Computed values

gaseous SnH2(NH2)2, name: diamidodihydridotin / G0W0@ωB97X-D3(BJ)//ωB97X-D3(BJ) / BE of occupied level 1 (levels counted from the highest, degeneracies grouped) 9.3 eV
gaseous SnMe(OMe), name: methoxo(methyl)tin / G0W0@ωB97X-D3(BJ)//ωB97X-D3(BJ) / BE of occupied level 1 (levels counted from the highest, degeneracies grouped) 8.5 eV
gaseous ScS, name: scandium monosulfide / G0W0@ωB97X-D3(BJ)//ωB97X-D3(BJ) (remark: not checked against measurements) / BE of occupied level 1 (levels counted from the highest, degeneracies grouped) 6.8 eV / BE of occupied level 2 (levels counted from the highest, degeneracies grouped) 8.8 eV / BE of occupied level 3 (levels counted from the highest, degeneracies grouped) 9.2 eV / BE of occupied level 4 (levels counted from the highest, degeneracies grouped) 9.2 eV / BE of occupied level 5 (levels counted from the highest, degeneracies grouped) 18.6 eV / BE of occupied level 6 (levels counted from the highest, degeneracies grouped) 38.4 eV
gaseous BF2Br, name: bromodifluoroborane / G0W0@ωB97X-D3(BJ)//ωB97X-D3(BJ) / BE of occupied level 1 (levels counted from the highest, degeneracies grouped) 11.8 eV / BE of occupied level 2 (levels counted from the highest, degeneracies grouped) 12.0 eV / BE of occupied level 3 (levels counted from the highest, degeneracies grouped) 14.3 eV / BE of occupied level 4 (levels counted from the highest, degeneracies grouped) 16.4 eV / BE of occupied level 5 (levels counted from the highest, degeneracies grouped) 18.2 eV / BE of occupied level 6 (levels counted from the highest, degeneracies grouped) 18.2 eV
gaseous RuMe3, name: trimethylruthenium / G0W0@ωB97X-D3(BJ)//ωB97X-D3(BJ) (remark: not checked against measurements) / BE of occupied level 1 (levels counted from the highest, degeneracies grouped) 7.7 eV / BE of occupied level 2 (levels counted from the highest, degeneracies grouped) 8.1 eV / BE of occupied level 3 (levels counted from the highest, degeneracies grouped) 8.3 eV / BE of occupied level 4 (levels counted from the highest, degeneracies grouped) 9.9 eV / BE of occupied level 5 (levels counted from the highest, degeneracies grouped) 10.2 eV / BE of occupied level 6 (levels counted from the highest, degeneracies grouped) 10.5 eV
gaseous SiH2(SMe), name: dihydrido(methanethiolato)silicon / G0W0@ωB97X-D3(BJ)//ωB97X-D3(BJ) (remark: not checked against measurements) / BE of occupied level 1 (levels counted from the highest, degeneracies grouped) 8.1 eV / BE of occupied level 2 (levels counted from the highest, degeneracies grouped) 9.6 eV / BE of occupied level 3 (levels counted from the highest, degeneracies grouped) 10.2 eV / BE of occupied level 4 (levels counted from the highest, degeneracies grouped) 11.2 eV / BE of occupied level 5 (levels counted from the highest, degeneracies grouped) 11.5 eV / BE of occupied level 6 (levels counted from the highest, degeneracies grouped) 12.4 eV
gaseous Zr(SiH3)Cl3, name: trichloro(silyl)zirconium / G0W0@ωB97X-D3(BJ)//ωB97X-D3(BJ) (remark: not checked against measurements) / BE of occupied level 1 (levels counted from the highest, degeneracies grouped) 9.7 eV / BE of occupied level 2 (levels counted from the highest, degeneracies grouped) 12.2 eV / BE of occupied level 3 (levels counted from the highest, degeneracies grouped) 12.3 eV / BE of occupied level 4 (levels counted from the highest, degeneracies grouped) 12.6 eV / BE of occupied level 5 (levels counted from the highest, degeneracies grouped) 12.7 eV / BE of occupied level 6 (levels counted from the highest, degeneracies grouped) 12.9 eV
gaseous ZnCl(StBu), name: (tert-butanethiolato)chlorozinc / G0W0@ωB97X-D3(BJ)//ωB97X-D3(BJ) / BE of occupied level 1 (levels counted from the highest, degeneracies grouped) 9.1 eV